First-principles data

Within r2SCAN meta-GGA, NiIr₂Pt intermetallic (#25) is found to have a states at the Fermi level per eV per atom of its element (Ni 3d) of 1.39, a states at the Fermi level per eV per atom of its element (Ir 5d) of 1.13 and a states at the Fermi level per eV per atom of its element (Pt 5d) of 0.77.